* Sr2AuSb [No. 225], (111) face: r2SCAN+rVV10 VBM depth below vacuum 3.0 eV
* Ti3SnO8 [No. 71], (010) face: r2SCAN meta-GGA VBM depth below vacuum 8.0 eV
* calcium scandium oxide [No. 227], (100) face: r2SCAN meta-GGA VBM depth below vacuum 5.4 eV
* Hg3BeTe4 [No. 121], (001) face: r2SCAN+rVV10 VBM depth below vacuum 5.1 eV
* Mg2ZnO3 [No. 36], (010) face: r2SCAN meta-GGA VBM depth below vacuum 5.7 eV
* GeSb2Se4 [R-3m], (0001) surface: r2SCAN+D4 VBM depth below vacuum 5.4 eV
* ordered Cd0.2Zn0.8S [No. 82], (120) face: r2SCAN meta-GGA VBM depth below vacuum 6.3 eV
* Ag2CdGeTe2Se2 [C2], (100) surface: r2SCAN meta-GGA VBM depth below vacuum 5.1 eV
* gamma-erbium pyrosilicate, (010) face: r2SCAN meta-GGA (remark: 4f levels left out) VBM depth below vacuum 6.9 eV
* ordered Mg0.8Hg0.2S [No. 160], (11-20) face: r2SCAN+rVV10 VBM depth below vacuum 6.0 eV
* ordered In0.5Ga0.5As0.5P0.5 [No. 160], (11-20) face: r2SCAN meta-GGA VBM depth below vacuum 5.1 eV
* BaCaGdBiO6 [No. 2], (-112) face: r2SCAN meta-GGA VBM depth below vacuum 5.6 eV
* CsBiSiS4 [P21/c], (100) surface: r2SCAN meta-GGA VBM depth below vacuum 4.1 eV
* Cs3IO5 [No. 129], (101) face: r2SCAN meta-GGA VBM depth below vacuum 3.4 eV
* wurtzite InAs [P63mc], (10-10) surface: r2SCAN+rVV10 VBM depth below vacuum 5.1 eV [lab value: InAs (F-43m): ionisation energy 5.31 eV (photothreshold)]
* ScGeTe3 [R-3], (0001) surface: r2SCAN+rVV10 VBM depth below vacuum 5.6 eV
* BaV3O8 [No. 11], (001) face: r2SCAN+U+rVV10 VBM depth below vacuum 4.5 eV
* schafarzikite-type NiSb2O4, (110) face: r2SCAN meta-GGA VBM depth below vacuum 5.7 eV
* vigezzite (calcium metaniobate), (201) face: r2SCAN meta-GGA VBM depth below vacuum 6.4 eV
* BaZr(AsO4)2 [No. 12], (201) face: r2SCAN+rVV10 VBM depth below vacuum 6.8 eV
* CuIn3As2Se2 [No. 115], (001) face: RPBE VBM depth below vacuum 5.7 eV
* CuGa2AsSe2 [No. 119], (001) face: r2SCAN meta-GGA VBM depth below vacuum 4.9 eV
* Ca2ScTaO6 [P21/c], (10-1) surface: r2SCAN meta-GGA VBM depth below vacuum 6.2 eV
* Sr2Zn2As3 [C2/m], (111) surface: r2SCAN meta-GGA VBM depth below vacuum 3.4 eV
* aluminum orthoniobate [No. 60], (001) face: r2SCAN meta-GGA VBM depth below vacuum 8.0 eV
* Sr3CaS4 [Cmmm], (201) surface: r2SCAN+rVV10 VBM depth below vacuum 4.8 eV
* KDyZnSe3 [No. 63], (010) face: r2SCAN+rVV10 (remark: 4f levels left out) VBM depth below vacuum 3.4 eV
* Ba3Pb2S7 [No. 14], (001) face: r2SCAN+rVV10 VBM depth below vacuum 4.7 eV
* TiSnO4 [No. 113], (110) face: r2SCAN meta-GGA VBM depth below vacuum 7.9 eV
* La3YO6 [No. 148], (21-34) face: r2SCAN meta-GGA VBM depth below vacuum 4.3 eV
* cubic boron monoarsenide [No. 216], (110) face: r2SCAN+rVV10 VBM depth below vacuum 5.3 eV
* Zn2SnGeN4 [Pmn21], (010) surface: r2SCAN meta-GGA VBM depth below vacuum 5.5 eV